interface between W(110) and CaTiO3(001) (orthorhombic perovskite type)
functional: r2SCAN+rVV10 with HSE06 band edges
electron injection barrier: 0.07 eV

Ni3Ge(110) on a ScPdSb(110) substrate
functional: r2SCAN+rVV10 with HSE06 band edges
remark: this method failed a lab check: a barrier's change between two metals on one substrate
electron injection barrier: 0.48 eV
hole injection barrier: -0.08 eV

TiSi on Si(111)
functional: r2SCAN with HSE06 band edges
remark: this method failed its lab check
electron injection barrier: 0.44 eV
hole injection barrier: 0.68 eV

monolayer MoTe2/Mg(0001) interface
functional: r2SCAN+rVV10 with HSE06 band edges
remark: this method failed a lab check: a barrier's change between two contacts, against spectra
electron injection barrier: 0.474 eV
hole injection barrier: 0.902 eV

AlN(000-1)/Hf interface
functional: r2SCAN with HSE06 band edges
remark: this method failed its lab check
electron injection barrier: 0.02 eV
hole injection barrier: 5.59 eV

ZnO(10-10)/Nb3Ga interface
functional: r2SCAN with HSE06 band edges
remark: this method failed its lab check
electron injection barrier: -0.06 eV
hole injection barrier: 2.56 eV

Cu(110) on a GdScO3(100) substrate
functional: r2SCAN+rVV10 with HSE06 band edges
remark: this method failed a lab check: a barrier's change between two metals on one substrate; 4f levels left out
electron injection barrier: 2.71 eV
hole injection barrier: 3.57 eV

BaAg2(011) on an Y2SiO5(10-1) substrate
functional: r2SCAN+rVV10 with HSE06 band edges
remark: this method failed a lab check: a barrier's change between two metals on one substrate
electron injection barrier: 1.67 eV
hole injection barrier: 4.89 eV

TaO2(100) on a WSe2(0001) substrate
functional: r2SCAN+rVV10 with HSE06 band edges
remark: this method failed a lab check: a barrier's change between two metals on one substrate
electron injection barrier: 0.49 eV
hole injection barrier: 0.92 eV

interface between Pt(001) and SrMoO4(112) (scheelite type)
functional: r2SCAN+rVV10 with HSE06 band edges
electron injection barrier: 1.83 eV

La(001) on BN(0001) (layered boron nitride structure)
functional: r2SCAN+rVV10 with HSE06 band edges
electron injection barrier: 1.11 eV

CdS(0001)/IrSn2 interface
functional: r2SCAN with HSE06 band edges
remark: this method failed its lab check
electron injection barrier: -0.13 eV
hole injection barrier: 2.29 eV

Ge(111)/VRh3 interface
functional: r2SCAN with HSE06 band edges
remark: this method failed its lab check
electron injection barrier: 0.68 eV
hole injection barrier: -0.03 eV

SiGe(001)/TaSi2 interface
functional: r2SCAN with HSE06 band edges
electron injection barrier: 0.72 eV
hole injection barrier: 0.31 eV

a-Ti0.7La0.3O1.85/GaN
functional: r2SCAN with hybrid band edges
remark: a learned potential made the glass; this method failed a lab check: barrier for electrons
conduction band offset (CBO, Ti0.7La0.3O1.85 minus GaN): 1.02 eV

interface between V(110) and BaO-terminated BaTiO3(001) (cubic perovskite type)
functional: r2SCAN+rVV10 with HSE06 band edges
remark: the interface didn't stay intact
electron injection barrier: -0.15 eV